Computed values

Task: estimate the r2SCAN+rVV10//rev-vdW-DF2 result for the step from cyclo[CCHCH(O)CH₂CH₂CH]* and O* (initial state) to cyclo[CCCH₂CH₂CH(O)CH]* and OH* (final state) on the W(110) facet (remark: the same calculation in rev-vdW-DF2 missed its lab check).
Answer: activation barrier from the separately adsorbed reactants 1.17 eV

Task: estimate the HSE06 result for the point defect Os_Si in 4H-SiC (Si site with quasi-cubic stacking, spin magnetic moments of 1 μB in the +1 charge state and 0 μB in the 0 charge state, with the 0 state in a metastable atomic configuration) (remark: such values missed their lab check).
Answer: emission width at 0 K (electron capture at charge +1) 0.34 eV and emission width at 0 K (hole capture at charge 0) 0.34 eV

Task: estimate the HSE06-D3(BJ)//r2SCAN+rVV10 result for the reaction In* + 3 F* + 3 H2(g) → In vacancy + InH3(g) + 3 HF(g) at a top In atom (originally bonded to 3 O and 3 F) on fluorinated bixbyite In2O3(111), with 3.4 F per nm² (1.78 nm² cell) (remark: r2SCAN+rVV10 missed its lab check on which materials etch).
Answer: overall reaction energy per atom removed 6.96 eV

Task: estimate the HSE06 on r2SCAN geometries result for an O atom (bonded to 1 In and 2 Ga at 1.81 to 2.15 Å) in amorphous In-Ga oxide (In:Ga = 1:1) (defect-free, quenched sample 4) (remark: such values missed their lab check; a learned potential made the glass).
Answer: quadrupole coupling C_Q of ¹⁷O 4.16 MHz

Q: What does rev-vdW-DF2 give for loss of one Br atom from adsorbed AlH₂Br to the surface, forming AlH₂* and Br*, on Al-terminated Al₃Ti(110) (remark: this method puts whole depositions too far uphill)?
A: The reaction energy (each species adsorbed separately) is 0.24 eV.

Q: What does PBEsol give for Cu migration by the vacancy mechanism in hcp Co [P63/mmc] (path: the lowest for long-range travel, on Co's site, paired with a vacancy of Co) (remark: a rival form or path lies close; the same calculation in RPBE missed its lab check)?
A: The lowest principal value of the saddle's elastic dipole less the ground state's orientation average (positive if it expands the crystal) is -1.3 eV, the middle principal value of the saddle's elastic dipole less the ground state's orientation average (positive if it expands the crystal) is -1.0 eV and the highest principal value of the saddle's elastic dipole less the ground state's orientation average (positive if it expands the crystal) is 9.2 eV.

Q: What does HSE06+rVV10 on r2SCAN+rVV10 geometries give for one Ta atom on free-standing monolayer 1T-HfS2 with one S vacancy in the upper face (where it lands from above, in a periodic sheet of 47 atoms)?
A: The highest filled level relative to the vacuum (on the atom's side) is -5.44 eV and the lowest empty level relative to the vacuum (on the atom's side) is -4.58 eV.

Q: What does HSE06 give for the (N_O + Hᵢ) complex in alpha-quartz SiO₂ (energetically preferred configuration in each charge state) (remark: not checked against measurements)?
A: The transition level above valence band (+1/0) is 1.18 eV, the pressure coefficient of the transition level's height above the valence band (+1/0) is 22 meV/GPa and the pressure coefficient of the transition level's depth below the conduction band (+1/0) is 83 meV/GPa.

Q: What does HSE06 give for a vacancy of Ga in β-Ga2O3 [C2/m] (charge -2, spin 1/2, on the Ga site with 4 O at a mean 1.84 Å, about Cs symmetry, nucleus: O with 4 Ga at 1.87 to 2.10 Å, 2.72 Å from the atom with the most spin, mean of 2 alike) (remark: the state is in doubt)?
A: The net p spin on the atom (in its PAW sphere) is 0.023 electrons.

Task: estimate the rev-vdW-DF2 result for the (021) surface of ZrSi2 [Cmcm] (outer planes as cut: Si/Si/Zr/Zr at depths of 0.0/0.4/1.0/1.3 Å, axes: 3.7 × 14.8 × 3.7 Å) (remark: not checked against measurements).
Answer: work function 4.91 eV
In the lab, ZrSi2 (Cmcm) shows a work function of 3.95 eV.

Q: What does rev-vdW-DF2 give for Cl* on Mo-precovered, Si-terminated tetragonal MoSi₂(112) (19.4 Mo/nm²) (in-plane cell area 1.24 nm²) (remark: the surface itself rearranges; the layer rearranges into a lower form than its reference)?
A: The net Bader charge on the adsorbate is -0.59 e, the work function change on adsorption is 0.32 eV and the highest harmonic wavenumber of the adsorbate is 272 cm-1.

Task: estimate the HSE06 at r2SCAN's lattice result for the (V_N + Hᵢ) complex in β-Si₃N₄ (charge -2, Cs symmetry, local vibrational mode: the only one, mainly a stretch of Si-H).
Answer: harmonic wavenumber 1888 cm-1